formula  symmetry  system  theory  remark  result
TiNb2N3  C2/m  Immm order  r2SCAN meta-GGA  -  density of states within about 0.4 eV of the Fermi energy 0.416 states/eV per atom; relative energy E_rel (reference: C2/m ordering) 5.980 meV per atom
NbWMo₂S₈  Pmm2, no. 25  ε_[100] = -3%, uniaxial  GFN1-xTB (tight binding)  -  density of states within about 0.4 eV of the Fermi energy 0.284 states/eV per atom; strain-induced change in total energy 7.022 meV per atom; σ (uniaxial, tension positive) -4.714 GPa
WMo₃N₄  P6₃mc, no. 186  -  DFT-LDA  -  density of states within about 0.4 eV of the Fermi energy 0.395 states/eV per atom
Ti₂TaNbSi₈  Cm, no. 8  ε_[001] = +1%, uniaxial  revPBE  -  density of states within about 0.4 eV of the Fermi energy 0.406 states/eV per atom
Os₂Hg₂O₇ pyrochlore  -  -  GGA-PBEsol  -  density of states within about 0.4 eV of the Fermi energy 0.563 states/eV per atom
AgAlSb₄O₁₂  P2/m, no. 10  under +6.75% shear between [100] and [010]  GGA-PBEsol  -  density of states within about 0.4 eV of the Fermi energy 0.068 states/eV per atom; strain-induced change in total energy 6.460 meV per atom; shear stress 2.577 GPa
ZrCo₆Ge₆  P6/mmm, no. 191  +3% equibiaxial strain in (0001), other strain components zero  r2SCAN meta-GGA  -  density of states within about 0.4 eV of the Fermi energy 0.671 states/eV per atom
Sn₃Si₃C₄Ge₂  Cm, no. 8  -  GGA-PBEsol  -  density of states within about 0.4 eV of the Fermi energy 0.135 states/eV per atom
Ti3V5C4  P3m1  -  GGA-PBE  -  density of states within about 0.4 eV of the Fermi energy 0.817 states/eV per atom; spin polarization P close to the Fermi level 1.19 %; maximum local spin moment 0.730 μB
WMoS₂Te₂  Pm, no. 6  -  r²SCAN+rVV10  -  density of states within about 0.4 eV of the Fermi energy 0.274 states/eV per atom
GeSSe  P3m1  -  GGA-PBE  -  density of states within about 0.4 eV of the Fermi energy 0.211 states/eV per atom
Al₂Pt  I4/mcm, no. 140  lattice fixed to that of Al₂Cu  r2SCAN meta-GGA  -  density of states within about 0.4 eV of the Fermi energy 0.290 states/eV per atom
TiNbCo4  Pmma  -  r²SCAN+rVV10  -  density of states within about 0.4 eV of the Fermi energy 1.096 states/eV per atom; spin polarization P close to the Fermi level -5.65 %; maximum local spin moment 1.480 μB
Ti₅Pt₃Si₈  Pm, no. 6  -  GGA-PBEsol  -  density of states within about 0.4 eV of the Fermi energy 0.511 states/eV per atom
MnFeCoPd  P4mm  -  GGA-PBEsol  -  density of states within about 0.4 eV of the Fermi energy 1.095 states/eV per atom; maximum local spin moment 3.009 μB
Zr₇NbN₈  C2/m, no. 12  -  rSCAN  -  density of states within about 0.4 eV of the Fermi energy 0.345 states/eV per atom
Cu₂SSe  R3̄m, no. 166  -  DFT-LDA  -  density of states within about 0.4 eV of the Fermi energy 0.498 states/eV per atom
WMoN₂  Cc, no. 9  under biaxial strain of -1% in the (001) plane  GGA-PBEsol  -  density of states within about 0.4 eV of the Fermi energy 0.404 states/eV per atom; strain-induced change in total energy 4.583 meV per atom; average in-plane stress (tensile positive) -6.550 GPa
HfTiSSe3  P3m1  -  PBE+D3(BJ)  -  density of states within about 0.4 eV of the Fermi energy 0.227 states/eV per atom
Pb3VO5  I4/mcm  -  GGA-PBEsol  doubtful  density of states within about 0.4 eV of the Fermi energy 0.225 states/eV per atom
Nb₂S₃Se  P3m1, no. 156  P3m1 ordered phase, 20% dissimilar pairs  PBE+D3(BJ)  doubtful  density of states within about 0.4 eV of the Fermi energy 0.682 states/eV per atom
TiW₂MoS₈  P3m1, no. 156  -  optB88-vdW  -  density of states within about 0.4 eV of the Fermi energy 0.138 states/eV per atom
TiAl  Pmmm, no. 47  ordered, space group P4/mmm  GGA-PBE  -  density of states within about 0.4 eV of the Fermi energy 0.898 states/eV per atom; relative energy E_rel (reference: Pmmm ordering) -211.0 meV per atom
Ga₄Al₂N₃P₃  Cm, no. 8  -4.5% equibiaxial strain in (100), other strain components zero  GGA-PBE  -  density of states within about 0.4 eV of the Fermi energy 0.029 states/eV per atom
TiCrAlC  P3m1, no. 156  external pressure of 4 GPa  GGA-PBE  -  density of states within about 0.4 eV of the Fermi energy 0.607 states/eV per atom
WCoGe  P6̄2m, no. 189  ferromagnetic configuration  r2SCAN meta-GGA  -  density of states within about 0.4 eV of the Fermi energy 0.658 states/eV per atom; spin polarization P close to the Fermi level -26.47 %; maximum local spin moment 1.157 μB
Mo₄AlS₈  F4̄3m, no. 216  -  r2SCAN meta-GGA  -  density of states within about 0.4 eV of the Fermi energy 0.439 states/eV per atom; spin polarization P close to the Fermi level -29.12 %; maximum local spin moment 0.225 μB
Ti₂Ta₃Nb₃C₄  P3m1, no. 156  -  r2SCAN meta-GGA  doubtful  density of states within about 0.4 eV of the Fermi energy 0.507 states/eV per atom
Al₄Zr₂C₅  R3̄m, no. 166  -  DFT-LDA  -  density of states within about 0.4 eV of the Fermi energy 0.168 states/eV per atom
FePd2Pt  Fmmm  no spin  BLYP  -  density of states within about 0.4 eV of the Fermi energy 1.933 states/eV per atom
CSi₂  P3m1, no. 156  -  r2SCAN meta-GGA  -  density of states within about 0.4 eV of the Fermi energy 0.183 states/eV per atom
MoTe2  P21/m  -  LDA (VWN)  -  density of states within about 0.4 eV of the Fermi energy 0.373 states/eV per atom